r²SCAN predicts that an interstitial Zn atom in a-SiOₓ (x = 1.5) (charge state q = +1, lowest-energy site per supercell, averaged over supercells) (remark: the glass is a bond-switching model) has a total spin moment M_tot of 1 μB.
r2SCAN on r2SCAN+rVV10 geometries gives an Al atom (in CH3AlCl; bonded to C and Cl, and to 2 F of the surface) of reacted AlMe2Cl (split into CH3AlClF (with F from the slab, on F) and CH3 (on Si)) on Si(100)-(2×1), with one F on each dimer atom (coverage 0.85 per nm²) (remark: other products may be lower) a Q_Bader of Al (ground state) of 2.40 e, a final-state partial charge on Al from Bader analysis, including the charge of the core hole of 2.64 e and an extra electrons in the adsorbate's Bader volumes with the core hole relative to the ground state (overestimate of charge transfer) of 0.24.
r²SCAN predicts that an O atom (bonded to 2 In and 1 Ga; 3.17 Å from the defect) at interstitial H (charge +1; as a hydroxyl; nearest metals Ga at 2.5 Å, Ga at 2.5 Å, In at 2.7 Å, In at 2.7 Å and In at 3.0 Å) in a-InGaZnO4 obtained at a quenching rate of 3 K ps⁻¹ (remark: not checked against measurements; a learned potential made the glass; without the cell's charged background, about 0.2 eV higher per unit of positive charge; with the core hole its sign may differ) has an initial-state O 1s binding energy relative to the average for oxygen in the defect-free film of -0.67 eV and an initial-state oxygen 1s core-electron binding energy minus that of the same atom without the defect of -0.03 eV.
r2SCAN+rVV10 with PBEsol's Born charges and ε∞ gives perovskite SrTiO3 with 4 Ca for Sr in 8 formula units (one quasi-random cell, (110) film at 0% biaxial strain, space group Pm, pseudocubic axes a ≤ b, single domain at 0 K and fixed strain) (remark: this method missed its lab check; the perovskite cell's tilts and polarity may come from its cation order; a very soft mode makes the permittivity uncertain normal to the film; for one orientation of the dopants; the cell is polar, so this may be a frozen ferroelectric's response; omits the quantum motion that keeps real SrTiO3 non-polar) a mean zero-frequency dielectric permittivity ε(0) of 167, a through-thickness static relative permittivity of 148, an εa(0) of 253, a static relative permittivity along the b axis of 42.1 and a static dielectric constant along c of 206.